First-principles data

Crystal; Space group; Case; Functional; Remark; Result
ZnSeO3·H2O; P2_1/c, monoclinic; -; strained cells' stresses (r2SCAN); -; longitudinal (P-wave) modulus fed into AMSET 47 GPa
SrCaP2; P-62m, hexagonal; bands: hse06, direction: fastest, kelvin: 250, field: 100, length: 50; ensemble Monte Carlo (on r2SCAN's valleys corrected by HSE06); still rising where the simulation ends; electron v_d,max (250 K) 0.97 10⁷ cm/s